Calculated properties

| crystal | space group | case | functional | remark | V/N [Å³/atom] |
|---|---|---|---|---|---|
| Mn2Hf2CSi2 | I4/mmm | spins alternating (001) planes | PBEsol | - | 13 |
| YSiGe | P6/mmm | - | r²SCAN | - | 20 |
| PtZnPb2O6 | R3 | R3 order with 47% unlike pairs | PBEsol | - | 14 |
| W2MnRu3 | P4/mmm | - | WC | not the ground state | 14 |
| monoclinic F1 La2 N1 S1 | C2/m, #12 | - | r²SCAN | - | 21 |
| trigonal Cd1 Cu2 Sb2 Sr1 | P-3m1, #164 | - | HSE06 | - | 23 |
| hexagonal Cu1 Hf1 Sn1 | P6_3/mmc, #194 | - | HSE06 | - | 18 |
| tetragonal In4 Li1 Y5 | P4/mmm, #123 | at a pressure of 2 GPa | CHGNet 0.3.0 (machine-learned potential) | doubtful: it relaxed to a cell whose proportions differ from the given one's by over 8% | 26 |
| Ca5MgSe6 | P-62m | - | r²SCAN | - | 31 |
| orthorhombic Cd1 La2 Mg4 Pt1 | Amm2, #38 | - | HSE06 | - | 25 |
| orthorhombic Ge4 Hf3 Sb4 Sc1 | Pmm2, #25 | - | PET-OMat-S (machine-learned potential) | - | 21 |
| orthorhombic O5 Pb2 Pd3 | Cmmm, #65 | at a pressure of 15 GPa | r²SCAN | doubtful | 13 |